Computed values

Ga2InN3 (Imm2) | mBJ | calculated electronic band gap: 1.80 eV
Rh5Ti (Cmmm) | PBEsol | Debye temperature ΘD from the average sound velocity: 501.4 K
FeLa2O6Zn (R-3), at 20 GPa | AM05 | magnetization M: 0.20 μ_B/atom
Al3CN2Ti6 (C2/m), on the lattice of Hf6Al3CN2 | r²SCAN | electronic density of states near the Fermi level (within about 0.4 eV): 0.649 states/eV per atom
La2NiPtSi2 (Pc) | r²SCAN | volume: 21.3 Å^3/atom
CdCuPd2 (Fm-3m) | r²SCAN | crystal density: 10.69 g cm⁻³ | mean nearest-neighbour (NN) spacing: 2.697 Å | length of lattice vector a: 6.229 Å | mean distance between the cadmium site and the 8 closest atoms: 2.697 Å
Cu2RhSc (P4/mmm) | PBEsol (remark: doubtful) | electron-phonon coupling constant λ: 0.097
wurtzite AlP (P63mc) | r²SCAN | Voigt–Reuss–Hill shear modulus: 50.66 GPa | E_Hill: 128.2 GPa | C11: 165.6 GPa | C12: 61.77 GPa | C13: 43.98 GPa | C33: 188.3 GPa
Cd5S2Se2Te (R3m) | r²SCAN | crystal density: 5.294 g cm⁻³ | mean nearest-neighbour (NN) spacing: 2.609 Å | length of lattice vector a: 4.323 Å | cell parameter along the c axis: 53.00 Å | mean distance between the cadmium site and the 4 closest atoms: 2.652 Å
PbSSe2TeZn3 (Cm), on the lattice of CdZn3Se2STe | PET-MAD-S 1.6 (machine-learned potential) (remark: without LO-TO splitting) | highest phonon wavenumber at q = 0 (without LO–TO splitting): 285 cm^-1
K2TeBr4I2 (I4/m) | PET-MAD-S 1.6 (machine-learned potential) (remark: without LO-TO splitting) | highest phonon wavenumber at q = 0 (without LO–TO splitting): 184 cm^-1
CoGaMn4 (C2/m) | PBEsol (remark: doubtful) | length of lattice vector a: 7.953 Å | b: 3.616 Å | cell parameter along the c axis: 4.945 Å | crystal density: 8.674 g cm⁻³ | mean nearest-neighbour (NN) spacing: 2.391 Å | mean Co–neighbor distance (12 nearest neighbors): 2.478 Å
Ge5Se5SnTe (P3m1) | PET-OMat-S (machine-learned potential) | C44: 24.24 GPa | Poisson's ratio νH in the Hill approximation: 0.255 | polycrystalline longitudinal elastic wave velocity vl: 3.236 km s⁻¹ | vt (polycrystal): 1.855 km s⁻¹ | Debye temperature ΘD from the average sound velocity: 208.8 K
zinc-blende GaN (F-43m) | DD-r2SCANH+SOC | calculated minimum direct band gap: 3.469 eV [measured: band gap 3.28 eV (zincblende, 0 K)]
In5Al3P4Sb4 (R3m) | PET-OMat-S (machine-learned potential) | volume: 28.9 Å^3/atom
AlAsGa2Sb2 (Imm2) | r²SCAN | crystal density: 5.007 g cm⁻³ | mean nearest-neighbour (NN) spacing: 2.530 Å | length of lattice vector a: 4.232 Å | b: 12.70 Å | cell parameter along the c axis: 5.983 Å | mean distance between the arsenic site and the 4 closest atoms: 2.487 Å
AgAl4Si (R-3m) | PET-OMat-S (machine-learned potential) | bulk modulus B0: 73 GPa
Nb4Co3Ir (I4/mmm), -3% uniaxial strain along [110] | r2SCAN+SOC | electronic density of states near the Fermi level (within about 0.2 eV): 0.942 states/eV per atom | strain energy: 3.130 meV atom⁻¹ | uniaxial tensile stress (negative in compression): -2.171 GPa
CdZn4Se4Te (R3m) | r²SCAN | enthalpy of formation: -0.73 eV per atom
GaInS2Se (Cmc21), -2.25% uniaxial strain along [010] | rVV10 | lowest q = 0 optical phonon frequency ν_opt (minus sign if imaginary): 38.81 cm^-1
Ba2LaNbO6 (C2/m), -2% uniaxial strain along [100] | LC-ωPBE | calculated electronic band gap: 10.08 eV
CdZn4S2Te3 (R3m), +1.6% biaxial strain in the (10-10) plane, other dimensions held | MACE-MPA-0+D3(BJ) (machine-learned potential) (remark: without LO-TO splitting) | highest phonon wavenumber at q = 0 (without LO–TO splitting): 283 cm^-1
BLiO2 (Cc) | AFQMC | cohesive energy (E_coh): 5.875 eV per atom
Ge4MoV (Cmmm) | SevenNet-0 (machine-learned potential) | bulk modulus B0: 147 GPa